Computed values

compound & space group & method & average DOS within approximately ±0.2 eV of the Fermi level [states/eV per atom] \\
\hline
HfTa & Cmmm & PBE+rVV10L & 1.668 \\